{"compound": "interstitial oxygen near the interface between amorphous HfO2 and the underlying amorphous In2O3", "system": "1.7 Å into the amorphous HfO2 from interface 2, bonded to 2 In + 1 O at charge +2, bonded to 2 Hf + 1 In at charge -2", "method": "hybrid DFT (HSE06)", "remark": "one site in one model; not converged with the cell's size; its depth differs with its charge; this method missed its lab check", "+2/0 trap level above the valence band edge of amorphous In2O3 [eV]": 1.57, "trap level (+2/0) below EC of a-In2O3 [eV]": 0.46, "+2/0 trap level above the valence band edge of amorphous HfO2 [eV]": 1.59, "trap level (+2/0) below EC of a-HfO2 [eV]": 3.97}